Calculated properties

We ran r2SCAN+rVV10 on the (01-12) face of CsKSb (space group R-3m, rhombohedral) and found that its surface energy γ is 0.30 J/m^2. When Li3Lu3Mo2O12 (space group Ia-3d, cubic) is calculated with r2SCAN+U, the K_0 is 150 GPa. When Cu2Au2TiS4 (space group P42/mcm) is calculated with r2SCAN+rVV10, the formation enthalpy is -0.54 eV atom⁻¹. We ran r²SCAN on Cu2Be13Te14 (space group Pm) and found that its magnetic moment is 0.00 Bohr magnetons per atom. We ran r²SCAN on the (101) surface of Ca2V2O7 (space group P41212) and found that its surface energy γ is 0.65 J/m^2. When NiGeTe (space group P2_13, cubic) is calculated with r²SCAN, the formation enthalpy is -0.12 eV atom⁻¹. We ran r²SCAN on Rb3KBa4Ti4Nb4O24 (space group P3m1, trigonal) and found that its high-frequency dielectric constant ε_∞ is 4.83, its min. optical phonon freq. (Γ point) is 24 cm-1, its wavenumber of the highest vibrational mode at the Brillouin zone center with TO–LO splitting is 856 cm-1 and its average polar-mode frequency ⟨ω⟩ is 173 cm-1. When Ga3Al4 (space group R-3m, rhombohedral) is calculated with r²SCAN, the ρλ product is 7.4 10⁻¹⁶ Ω m², the resistivity times electron mean free path along the axis where the product is smallest is 6.9 10⁻¹⁶ Ω m², the ρ_0λ along the worst transport axis is 8.6 10⁻¹⁶ Ω m² and the spin polarization of the current (negative for minority spin) is 0.00 %. When Ag (space group Cmcm, orthorhombic) is calculated with r2SCAN, harmonic, the lowest zone-centre optical mode frequency calculated with r2SCAN (negative if imaginary) is 21 cm-1, the highest Γ-point phonon frequency without LO-TO splitting (r2SCAN) is 183 cm-1, the lowest r2SCAN phonon frequency at zone-boundary points q = G/2 (negative if imaginary) is 13 cm-1, the softest unstable phonon frequency calculated with the r2SCAN functional (negative, or 0 if there is none) is 0 cm-1, the upper limit of the r2SCAN phonon spectrum is 183 cm-1 and the first moment of the normalized r2SCAN phonon density of states is 104 cm-1. We ran r²SCAN on Li4NbO4 (space group P2/c, monoclinic) (wavelength: 633, thickness: 10) and found that its minimum ħω_p over polarizations is 0.86 eV, its ω_p,mid/ω_p,max (principal values) is 0.97, its transparency bandwidth above the lowest plasmon energy is 2.98 eV, its reflectance (633 nm) is 8 %, its plasmonic quality factor −ε_1/ε_2 at 633 nm is 0.00 and its L* is 23. We ran r²SCAN on Co4Be17Al3 (space group R3m, rhombohedral) and found that its ρ is 3.66 g/cm^3, its signed distance to the hull of all other phases (positive above) is 102 meV atom⁻¹, its cohesive energy per atom is 4.11 eV atom⁻¹ and its electronic density of states at the Fermi level N(E_F) is 0.10 per eV per atom. When Cu4Ge2HI4Br (space group P3m1) is calculated with r2SCAN with independent particles and HSE06's gap, where absorption reaches 1 per μm (remark: 0.70 eV above the gap), the absorption onset (α = 1 μm⁻¹) is 1.71 eV. When Tl2Mo4O13 (space group R3, rhombohedral) (temperature: 300) is calculated with Boltzmann equation in r2SCAN+U, the average frequency-normalised phonon broadening at 300 K from r2SCAN+U Boltzmann transport calculations is 8.70 %. When HfBr2 (space group P63/mmc) (temperature: 600, bands: hse06, carriers: holes, doping: 19) is calculated with strained cells' levels (r2SCAN, without spin-orbit coupling), the hole deformation potential is 1.2 eV. When IrOs2Te6 (space group Pnma, orthorhombic) is calculated with r²SCAN, the calculated minimum direct band gap is 0.35 eV. We ran r2SCAN+rVV10, with independent particles on Ga8Bi3Sb5 (space group P-4) (gap: HSE06) and found that its thickness needed to block 193 nm light to OD 3 is 51 nm, its film refractive index at 193 nm is 0.79 and its thin-film extinction coefficient (k) at λ = 193 nm is 2.26.